Task: estimate the r²SCAN result for B on Si's site next to N on O's site in alpha-quartz SiO2 in P3221 (charge +1, C1 symmetry, local vibrational mode: the highest of 3).
Answer: share of the mode's kinetic energy (on the defect's B) 0.64, share of the mode's kinetic energy (on an O 1.33 Å from the defect's B, the higher in share of 2 such) 0.17, share of the mode's kinetic energy (on an O 1.33 Å from the defect's B, the lower in share of 2 such) 0.16 and angle of the motion from the c axis (for the defect's B) 78 degrees

Q: What does r²SCAN give for Mg on Si's site next to interstitial C in 4H-SiC in P63mc (4H polytype, charge -2, Cs symmetry, local vibrational mode: the 2nd highest of 3, mainly a stretch of Si-C) (remark: may lie within the host's longitudinal optical band)?
A: The share of the mode's kinetic energy (on a C 1.33 Å from the defect's C) is 0.28, the share of the mode's kinetic energy (on the defect's C) is 0.25, the share of the mode's kinetic energy (on a nearby C, the higher in share of 2 such) is 0.11, the share of the mode's kinetic energy (on a nearby C, the lower in share of 2 such) is 0.10, the share of the mode's kinetic energy (on a nearby Si) is 0.06 and the share of the mode's kinetic energy (on a Si 1.77 Å from the defect's C) is 0.05.

Q: What does r²SCAN give for an interstitial carbon atom paired with gold at a substitutional site in Si-I (charge -2, Cs symmetry, local vibrational mode: the highest of 2)?
A: The share of the mode's kinetic energy (on the defect's C) is 0.84, the share of the mode's kinetic energy (on a Si 1.81 Å from the defect's C) is 0.09, the share of the mode's kinetic energy (on a Si 1.82 Å from the defect's C) is 0.04, the share of the mode's kinetic energy (on a Si 1.85 Å from the defect's C) is 0.03 and the angle of the motion from a ⟨111⟩ direction (for the defect's C) is 15 degrees.

Task: estimate the r²SCAN result for C on O's site next to Ti on Hf's site in monoclinic HfO2 in P21/c (charge +4, at a 3-fold site of O, C1 symmetry, local vibrational mode: the highest of 3, mainly a stretch of O-C).
Answer: share of the mode's kinetic energy (on the defect's C) 0.61, share of the mode's kinetic energy (on an O 1.29 Å from the defect's C) 0.35 and share of the mode's kinetic energy (on an O 1.34 Å from the defect's C) 0.03

Task: estimate the r²SCAN result for an interstitial hydrogen atom paired with substitutional phosphorus on the nitrogen site in wurtzite GaN in P6<sub>3</sub>mc, hexagonal (charge +1, Cs symmetry, local vibrational mode: the highest of 6 found about its light atoms, mainly a stretch of N-H) (remark: the structure may be metastable in r2SCAN).
Answer: share of the mode's kinetic energy (on the defect's H) 0.94, share of the mode's kinetic energy (on an N 1.02 Å from the defect's H) 0.06 and angle of the motion from the c axis (for the defect's H) 16 degrees

Q: What does r²SCAN give for C on Si's site next to Ge on Si's site in β-Si3N4 in P63/m (charge +1, C1 symmetry, local vibrational mode: the 2nd highest of 2)?
A: The share of the mode's kinetic energy (on the defect's C) is 0.63, the share of the mode's kinetic energy (on an N 1.39 Å from the defect's C) is 0.11, the share of the mode's kinetic energy (on an N 1.40 Å from the defect's C) is 0.10, the share of the mode's kinetic energy (on an N 1.38 Å from the defect's C) is 0.04 and the angle of the motion from the c axis (for the defect's C) is 7 degrees.

Task: estimate the r²SCAN result for an interstitial hydrogen atom paired with substitutional carbon on the oxygen site in corundum (Al<sub>2</sub>O<sub>3</sub>) (charge +3, C1 symmetry, local vibrational mode: the 3rd highest of 4, a bend or wag of H across its bond to C).
Answer: share of the mode's kinetic energy (on the defect's H) 0.91, share of the mode's kinetic energy (on an O 1.47 Å from the defect's C) 0.05, share of the mode's kinetic energy (on an O 1.51 Å from the defect's C) 0.03 and angle of the motion from the c axis (for the defect's H) 89 degrees